formula  case  theory  remark  result
non-crystalline In–Ga–Zn oxide with [In]:[Ga]:[Zn] = 5:1:6  In atom (bonded to 6 O; 3.46 Å from the defect) at interstitial H (charge -1; as H on metal; nearest metals Zn at 1.6 Å, In at 2.6 Å, Zn at 2.7 Å, Ga at 3.1 Å and Zn at 3.1 Å)  LAK on r²SCAN geometries  such values missed their lab check, which had only other elements; a learned potential made the glass; usually not the lowest form at this charge; includes a lasting rearrangement of the glass  ¹¹⁵In nuclear quadrupole coupling constant (C_Q) -313 MHz
hydroxylated (-111) surface of monoclinic ZrO2 with 4.5 bridging OH groups per nm²  band of the O-H stretch of OH bonded to Hf and two Zr (one mode per cell) at the reacting site before the step O-H* + O-HfCl3* → (O)2HfCl2* + HCl (earlier: HfCl4 binds at O-H and loses Cl as HCl), in-plane cell area of 1.3 nm²  DFT (PBEsol)  not checked against measurements  surface-normal component of the infrared intensity per cell 10 km/mol
gaseous Nb(NMe2)  name: (dimethylamido)niobium  G0W0@ωB97X-D3(BJ)//ωB97X-D3(BJ)  not checked against measurements  electron binding energy of occupied level 13, numbered downward from the highest with degenerate levels taken together 37.1 eV; electron binding energy of occupied level 14, numbered downward from the highest with degenerate levels taken together 38.3 eV
non-crystalline In–Ga–Zn oxide with [In]:[Ga]:[Zn] = 3:1:2  In atom (with a share of the trapped electrons; neighbours O at 2.13, 2.14, 2.19 and 2.24 Å; nearest metal In at 2.78 Å; 2.05 Å from the defect) at an O vacancy (charge 0; the missing O was bonded to 3 In and 1 Ga; nearest metals In at 1.9 Å, In at 2.1 Å, In at 2.3 Å, Ga at 2.9 Å and Zn at 3.3 Å)  r²SCAN ΔSCF  not checked against measurements; a learned potential made the glass  In 3d chemical shift in binding energy, referenced to the average of all In sites in the defect-free film -0.23 eV